First-principles data

Formula	Symmetry	Theory	Result
rhombohedral Al3Pd3Mg	R-3m, rhombohedral	DFT-r2SCAN	elastic tensor component C11 198 GPa; elastic tensor component C12 85.4 GPa; elastic tensor component C13 84.4 GPa; elastic tensor component C33 246 GPa; elastic tensor component C44 41.1 GPa; elastic tensor component C14 18.0 GPa
orthorhombic Nb3TiC4	Cmmm, orthorhombic	DFT-r2SCAN	R(450 nm) 35 %; R(550 nm) 35 %; R(633 nm) 39 %; R(650 nm) 40 %